With DFT-PBEsol, we obtain for a copper dopant on a germanium site in MnCo2Ge (Fm-3m) (1-in-8 replacement) a substitution energy of 1.41 eV. Calculations on the neutral yttrium vacancy (12-fold site) in Y2Ge (P31m) (27 atoms per supercell) with OFR2 yield a density of states within about 0.4 eV of the Fermi level of 1.090 states/eV per atom. With HISS, we obtain for the (100) surface of CaMnFeSi2 (I-4m2) (5.8 Å film) a net magnetic moment of 1.19 μB per atom. Calculations on the Cd3Se2Te(010) surface (Imm2) (6.6 Å thick film) with r2SCAN+SOC yield an electron affinity of 3.89 eV. Calculations on the neutral arsenic vacancy (site 2 of 2) in Al3N2As (P3m1) (48 atoms per supercell) with DFT-r2SCAN yield a density of states within about 0.4 eV of the Fermi level of 0.093 states/eV per atom. Calculations on the LaRuGe(100) surface (P4/nmm) (8.6 Å thick film) with DFT-r2SCAN yield a work function of 3.23 eV. Calculations on a tellurium dopant on a sulfur site (next to 3 Hf and 3 Sc) in Sc3HfC2S2 (P3m1) (1-in-8 replacement) with DFT-r2SCAN yield a density of states within about 0.4 eV of the Fermi level of 0.270 states/eV per atom. With PET-MAD-S 1.6 (machine-learned potential), we obtain for Fr2Cs2CuBr3 (Cmmm) a volume of 48.7 Å³ per atom. With DFT-PBEsol, we obtain for Y3Pd3Si2Ge (P-62m) a density of states within about 0.4 eV of the Fermi level of 0.525 states/eV per atom. With r2SCAN-L, we obtain for the (0001) surface of Pd3Zn2Al2 (R-3m) (20.4 Å film) a work function of 4.27 eV. Calculations on a sheet of LaFI2 (P63/mmc) (4 layers) with HSE06+D3 yield an electron affinity of 3.36 eV. With PET-OMat-S (machine-learned potential), we obtain for a neutral selenium-on-palladium antisite in a sheet of Pd2Se3 (supercell of 20 atoms, under palladium-rich conditions) a formation energy of 1.94 eV. With r2SCAN+SOC, we obtain for W2NiP3 (C2/m) a density of states within about 0.4 eV of the Fermi level of 0.415 states/eV per atom. Calculations on Sb substituting for Te (next to 2 Cd and 2 Zn) in CdZn3Se2Te2 (Amm2) (1 in 8) with r2SCAN+D3(BJ) yield a net spin moment of the cell of 0.998 μB and a largest spin moment on one atom of 0.244 μB. Calculations on TaMoWAl (I4/mmm) with DFT-PBEsol yield a bulk modulus of 207 GPa. Calculations on the MgLaNO(100) surface (Pca2_1) (11.4 Å thick film) with DFT-HSE06 yield a mean distance to the nearest neighbour of 2.083 Å, a distance between the film's outermost nuclei of 9.867 Å and a shortest distance between two atoms of 1.895 Å.